We ran DFT-PBEsol on the CuAlSTe (010) surface [Cc] (t$_{film}$ = 4.0 Å) and found that its E$_{vac}$ − E$_{CBM}$ is 3.37 eV.
When the Pt$_{2}$CuZn (11$\bar{2}$0) surface [R$\bar{3}$m] (t$_{film}$ = 4.1 Å) is calculated with r2SCAN+SOC, the vacuum work function is 4.83 eV.
When an isolated sheet of alpha-zirconium nitride chloride (3-layer-thick film) is calculated with HSE06+D3(BJ), the average electron effective mass is 0.35 m_0.
We ran DFT (r2SCAN) on K$_{2}$PdCd$_{2}$Cl$_{8}$ [C2/m] (remark: doubtful) and found that its hole conductivity effective mass (directional harmonic mean) is 4.131 m_0.
We ran DFT-PBEsol on the Ti$_{5}$Ru$_{6}$As (001) surface [Immm] (t$_{film}$ = 6.4 Å) and found that its vacuum work function is 4.71 eV.
When a Si$_{Cu}$ center in orthorhombic copper germanium selenide [Imm2] (1 out of 10) is calculated with DFT (r2SCAN) (remark: doubtful: the average over energy may be far from the value at the Fermi level itself, and can even change the other way), the average DOS within approximately ±0.4 eV of the Fermi level is 0.174 states/eV per atom.
When the Zr$_{2}$CoGe (001) surface [P2$_{1}$/m] (t$_{film}$ = 6.9 Å) is calculated with DFT (r2SCAN), the vacuum work function is 2.93 eV.
When Ca$_{3}$S$_{5}$O [Imm2] is calculated with DFT (r2SCAN), the volume is 22.5 A^3/atom.
When the (100) surface of Pd8As2P [C2/m] (6.7 Å film) is calculated with hybrid DFT (HSE06) (remark: doubtful: it includes the strain energy of another functional's geometry), the surface energy γ is 1.22 J m-2.
We ran AK13 on MgZnGa$_{2}$Al$_{2}$O$_{8}$ [Imm2] and found that its average ε$_{∞}$ is 3.140 and its isotropically averaged refractive index n(λ → ∞) is 1.772.
We ran DFT (r2SCAN) on the (110) surface of Ti2TaGe [P4/mmm] (9.4 Å film) and found that its average nearest-neighbor distance ⟨d$_{NN}$⟩ is 2.713 angstrom, its geometric slab thickness excluding atomic radii is 7.618 angstrom and its shortest interatomic distance is 2.675 angstrom.
We ran PBEsol+DMFT on the MnSnSb$_{2}$O$_{8}$ (010) surface [Cmmm] (t$_{film}$ = 10.2 Å) (remark: not the ground state) and found that its maximum PM-phase persistent d-shell moment is 4.824 μ_B and its highest instantaneous on-site magnetic moment of the d electrons is 4.841 μ_B.